Calculated properties

monoclinic W$_2$SrO$_6$ (C2/m) by PBEsol -> formation energy -2.43 eV/atom
monoclinic Al$_4$GaP$_2$Sb$_3$ (Cm) by SevenNet-l3i5 (machine-learned potential) -> formation energy -0.31 eV/atom
orthorhombic NiPdTe (010) (Pnma), 5.6-Å-thick slab by HSE06 -> work function 4.78 eV
tetragonal WFr$_2$OCl$_5$ (I4mm) by r²SCAN -> volume 31.4 Å³/atom
UMn4P2 (P42/mnm, #136), (001) face, 8.9 Å thick by HSE06 (remark: doubtful: it includes the strain energy of another functional's geometry) -> surface energy 2.88 J/m2
orthorhombic Ir$_2$Ti (100) (Cmmm), 7.7-Å-thick slab by TM -> surface energy 3.55 J/m2
Au8ZnAl2 (P-1) by PBEsol -> density of states within about 0.4 eV of the Fermi level 0.249 states/eV per atom
cubic Bi$_3$Ba (111) (Pm$\bar{3}$m), 5.8-Å-thick slab by HSE06 (remark: doubtful: it includes the strain energy of another functional's geometry) -> surface energy 0.29 J/m2
Ba3Sc2O7 (I4/mmm), neutral Ba interstitial, 24-atom cell by SCAN+rVV10 -> density of states within about 0.4 eV of the Fermi level 0.793 states/eV per atom
rhombohedral Ga$_2$In$_2$N$_3$As (11$\bar{2}$0) (R3m), 5.3-Å-thick slab by PBEsol -> electron affinity 4.69 eV
marcasite-type NiSe2 (Pnnm), (001) surface, 9.1 Å film by HSE06 -> computed band gap 0.00 eV
CaGa2AsPO7 (R3) by HSE06 -> volume 15.1 Å³/atom